{"compound": "Mn(O2)(OH)2·4H2O", "space_group": "C2/c", "method": "r²SCAN+U+rVV10", "net magnetization [μB/atom]": 0.00}
{"compound": "Cr5S8", "space_group": "#12", "method": "r²SCAN+rVV10", "formation energy per atom [eV/atom]": -0.99}
{"compound": "Mo7C2", "space_group": "P21/c", "method": "r2SCAN meta-GGA", "cell volume per atom [Å^3/atom]": 13.5}
{"compound": "Y2Cu5Bi", "space_group": "#187", "method": "r2SCAN meta-GGA", "cell volume per atom [Å^3/atom]": 20.3}
{"compound": "Sr2InGaO5", "space_group": "#14", "method": "r2SCAN meta-GGA", "density ρ [g/cm³]": 5.65, "cohesive energy Ec [eV/atom]": 5.05}
{"compound": "Cu2AsF", "space_group": "#4", "method": "r²SCAN+rVV10", "density ρ [g/cm³]": 6.14, "energy relative to competing phases [meV/atom]": 54, "cohesive energy Ec [eV/atom]": 3.76, "DOS at EF [per eV per atom]": 0.21}
{"compound": "HfSn2", "space_group": "#63", "method": "r2SCAN meta-GGA", "cell volume per atom [Å^3/atom]": 22.7}
{"compound": "Cs2Ag2SiF12", "space_group": "#12", "method": "r2SCAN meta-GGA", "cell volume per atom [Å^3/atom]": 17.8}
{"compound": "GeS2 (germanium disulfide)", "space_group": "#22", "method": "HSE06 hybrid DFT", "theoretical min. direct gap [eV]": 3.75, "density ρ [g/cm³]": 1.40, "energy relative to competing phases [meV/atom]": 31, "lab value": "GeS2 (orthorhombic, Fdd2): density = 3.01 g/cm³ (298 K)"}
{"compound": "BiGa2O5", "space_group": "#7", "method": "r²SCAN+rVV10", "cell volume per atom [Å^3/atom]": 11.2}
{"compound": "Zr2RuO6", "space_group": "#31", "method": "r2SCAN meta-GGA", "largest atomic magnetic moment [μ_B]": 1.00, "net magnetization [T]": 0.00, "magnitude of the spin polarisation of the Fermi-level density of states [%]": 0.00}
{"compound": "Ti2W3C3", "space_group": "#12", "method": "r2SCAN meta-GGA", "formation energy per atom [eV/atom]": -0.49}
{"compound": "Ba2Tc3O8", "space_group": "Cmmm", "system": "(10-1) surface", "method": "r2SCAN meta-GGA", "remark": "may be polar", "γ_surf [J/m^2]": 1.18}
{"compound": "CaPd6TiSe2S6 (11-20) surface", "space_group": "#148", "method": "r2SCAN meta-GGA", "remark": "perhaps lowered by a distortion", "γ_surf [J/m^2]": 0.63}
{"compound": "Cu3CoFe8O16", "space_group": "#53", "method": "r2SCAN meta-GGA", "density ρ [g/cm³]": 5.40, "energy relative to competing phases [meV/atom]": 67, "cohesive energy Ec [eV/atom]": 4.95}
{"compound": "BiICl2 (010) surface", "space_group": "#63", "method": "r²SCAN+rVV10", "valence band maximum below the vacuum level [eV]": 6.80}